Calculated properties

## SiO2(101) (α-cristobalite, 4.9 single SiOH/nm²), reaction O-H* + MoOCl4 → O-MoOCl3* + HCl, 1.63 nm² slab cell, gas phase at 10 Pa
transition-state theory on r2SCAN+rVV10 results
remark: this method missed its lab check on sticking probabilities; a lower path may exist
log10 of the net turnover frequency in s⁻¹ at 150 °C, neglecting competing reactions: 1.9
log10 of the net turnover frequency in s⁻¹ at 250 °C, neglecting competing reactions: 1.4
log10 of the net turnover frequency in s⁻¹ at 350 °C, neglecting competing reactions: 1.1
log10 of the net turnover frequency in s⁻¹ at 450 °C, neglecting competing reactions: 1.0